DFT results

NiSi (Pnma, orthorhombic), phosphorus diffusing interstitially, P on the Ni site with that atom kicked out in the ground state, along the fastest diffusion direction, [010], PH$_{3}$ and H$_{2}$ at 1 bar each, assuming a dilute solution and no compound formation | RPBE + harmonic transition-state theory on rescaled r2SCAN geometries and vibrations (remark: not checked against measurements; one saddle of the network is mostly a move of host atoms, with an assumed prefactor; reaching this path from the most stable site may cost more) | log10 P (permeability in atoms/m/s, T = 100 °C): -32.6 | log10 P (permeability in atoms/m/s, T = 400 °C): -8.0 | log10 P (permeability in atoms/m/s, T = 800 °C): 3.7